First-principles data

crystal, symmetry, case, functional, remark, result, experimental value
Zr2CN, "R-3m, no. 166", "(11-20) face, 9.8 Å film", PBEsol, -, E_surf 3.26 J/m^2, -
IrPtCoAl3, P4mm, "(110) surface, 4.1 Å film", PBEsol, -, avg. NN distance rNN 2.443 Å; extent of the slab's atomic coordinates along the surface normal 2.441 Å; minimum interatomic distance 2.329 Å, -
Mg2ZnSi3N6, "P31m, no. 157", -, PBE, -, theoretical Eg 1.21 eV, -
NaYF4, "R-3m, no. 166", -, PBE, doubtful, lattice parameter a 3.951 Å; unit-cell parameter c 19.14 Å, -
ZrGe2SiO8, "Cmmm, no. 65", "(010) face, 9.6 Å film", PBE, doubtful: it includes the strain energy of another functional's geometry, E_surf 0.87 J/m^2, -
HfZrAl6, "Cmcm, no. 63", -, AM05, -, atomic volume 16.9 Å3/atom, -
TaSi3C2Ge2, "Pm, no. 6", "neutral Cu at an interstitial site, 32-atom cell, from the pure elements", PET-OMAD-S (machine-learned potential), -, defect formation energy 0.22 eV, -
YNi2Si2, "I4/mmm, no. 139", "(100) face, 4.0 Å film", LDA, -, mean density of states in a window of roughly ±0.2 eV centred on EF 0.776 states/eV per atom, -
In3P2As, "P3m1, no. 156", "(11-20) face, 4.3 Å film", HSE06@PBE, -, ionization potential 5.67 eV, -
2H-MoTe2, P63/mmc, "sheet, 3 layers", rev-vdW-DF2, -, ionization potential 4.99 eV, "MoTe2 (P63/mmc): ionisation energy 4.9 eV ((0001) face, photoemission)"
Zr3N4, "I-43d, no. 220", "neutral Zr vacancy defect, 28-atom cell, Zr-rich", PBEsol, -, defect formation energy 11.38 eV, -
Zr2Au, "I4/mmm, no. 139", "(101) face, 12.6 Å film", PBEsol, -, E_surf 1.93 J/m^2, -